Computed values

MgHg4Se4Te [I-4m2] / PBEsol (remark: without LO-TO splitting) / top optical phonon: 272 cm⁻¹
TaNiCo [P6₃/mmc] / PBEsol / energy of formation: -0.22 eV per atom